Simulation summary

* AlInN2 in P-4m2, on the lattice of ScInN2: GGA-PBEsol lowest zone-center optical phonon frequency (negative if imaginary) 194.8 1/cm
* K6NCl3 in Fm-3m: PBEsol+D3 (remark: without LO-TO splitting) ω_max(Γ) 349 1/cm
* Ge2HfTiO8 in Immm: MACE-MPA-0 (machine-learned potential) volume per atom 10.7 A^3/atom
* ScBi2FeO6 in R3: PET-OMat-S (machine-learned potential) c44 45.10 GPa, polycrystalline Poisson's ratio ν (Hill average) 0.297, longitudinal sound speed in the polycrystalline material 4.705 km s⁻¹, isotropic aggregate VS 2.527 km s⁻¹, elastic Debye temperature θD 353.2 K
* Cu3Bi2PS6 in P-3m1: LDA (remark: doubtful: it includes the strain energy of another functional's geometry) ΔEf -0.19 eV per atom
* AgTlTe in Pnma: LDA (remark: doubtful) hole conductivity effective mass (directional harmonic mean) 0.438 mₑ
* HfGe3O8 in P-42m: GW (G0W0@PBE) calculated bandgap energy 3.28 eV
* rutile TiO2 in P42/mnm: GGA-PBE unit cell dimension a 4.646 Å, cell parameter along the c axis 2.965 Å, D_calc 4.144 g/cm³, mean nearest-neighbour distance 1.959 Å, minimum distance from O to its nearest neighbors 1.959 Å, longest O–neighbour distance in the first coordination sphere 2.005 Å; vs measured: a = 4.593, c = 2.961 Å (rutile), density = 4.245 g/cm³ (rutile)